[RPBE + dilute-defect thermodynamics] tetragonal Hf₂Si (space group I4/mcm, No. 140), silicon antisite on the hafnium site (Si_Hf) (remark: not checked against measurements): effective defect formation energy E_f,eff from the local Arrhenius slope of concentration at 300 °C, stoichiometric compound = 2.45 eV, E_f^eff (300 °C, 0.2 at.% excess Hf) = 6.07 eV, E_f^eff (300 °C, 0.2 at.% excess Si) = 0.00 eV
[r2SCAN + dilute-defect thermodynamics] Al2Lu (space group Fd-3m), Al vacancy (remark: this method missed its lab check on diffusion in compounds): effective defect formation energy E_f,eff from the local Arrhenius slope of concentration at 300 °C, stoichiometric compound = 1.70 eV, E_f^eff (300 °C, 0.2 at.% excess Al) = 2.27 eV, E_f^eff (300 °C, 0.2 at.% excess Lu) = 1.13 eV
[r2SCAN + dilute-defect thermodynamics] orthorhombic CaSi (space group Cmcm, No. 63), calcium interstitial (Caᵢ), non-split, open-site interstitial, lowest E_f of those found (remark: not checked against measurements; uses lower magnetic states in which it wasn't relaxed): effective defect formation energy E_f,eff from the local Arrhenius slope of concentration at 300 °C, stoichiometric compound = 3.86 eV, E_f^eff (300 °C, 0.2 at.% excess Ca) = 2.45 eV, E_f^eff (300 °C, 0.2 at.% excess Si) = 5.02 eV
[RPBE + dilute-defect thermodynamics] Pt2Al3 (space group P-3m1), interstitial Al, in an open site, not as a dumbbell, lowest such form found (remark: not checked against measurements): effective defect formation energy E_f,eff from the local Arrhenius slope of concentration at 300 °C, stoichiometric compound = 1.36 eV, E_f^eff (300 °C, 0.2 at.% excess Al) = 0.71 eV, E_f^eff (300 °C, 0.2 at.% excess Pt) = 2.27 eV